Computed values

Task: estimate the PBEsol result for C at the asymmetric 52.2° grain boundary (3 -4 0)/(2 -11 10) (Σ75) in fcc Ir (lowest arrangement found, 1.8 solute atoms per nm²) (remark: not checked against measurements).
Answer: segregation energy from its most stable site in bulk Ir (negative if bound) (mean per solute atom) -1.78 eV